- H-saturated Si(111) (one H per top Si) after 7.8 nm⁻² of exchange, F replacing H, one impact of a neutral 50 eV Ar atom, incident along the normal, aimed at a point 0.1 Å from the highest Si atom, on a line that passes 0.10 Å from F 1.6 Å above the top and 0.10 Å from Si at the top, slab at 0 K, at the moment of the greatest force on the projectile: r²SCAN (remark: not checked against measurements; one trajectory, not a mean) E_pot relative to the resting slab plus the isolated projectile 23.20 eV
- uncovered (-111) face of HfO2 in the monoclinic phase, one impact of a neutral 50 eV Xe atom, incident along the normal, on a line that passes 0.80 Å from O 1.2 Å below the top and 1.59 Å from Hf 1.2 Å below the top, slab at 0 K, at the moment of the greatest force on the projectile: RPBE on r2SCAN geometries (remark: not checked against measurements; one trajectory, not a mean) E_pot relative to the resting slab plus the isolated projectile 20.42 eV
- a-SiO2 with 2.1 OSi(CH3)3 and 2.1 OH per nm², one impact of a neutral 25 eV Ar atom, incident along the normal, aimed at a point 0.1 Å from the highest Si atom, on a line that passes 1.55 Å from H 1.8 Å above the top and 1.67 Å from H 1.9 Å above the top, slab at 0 K, at the moment of the greatest force on the projectile: PBEsol on r2SCAN geometries (remark: not checked against measurements; one trajectory, not a mean; a learned potential made the glass) E_pot relative to the resting slab plus the isolated projectile 12.83 eV
- β-Si3N4(0001) with 6.0 NH2 and 6.0 NH per nm² after 6.0 NH2 per nm² were exchanged for F, one impact of a neutral 25 eV Ar atom, incident along the normal, on a line that passes 0.14 Å from H 0.7 Å above the top and 0.53 Å from N 0.2 Å below the top, slab at 0 K, at the moment of the greatest force on the projectile: r²SCAN (remark: not checked against measurements; one trajectory, not a mean) E_pot relative to the resting slab plus the isolated projectile 11.62 eV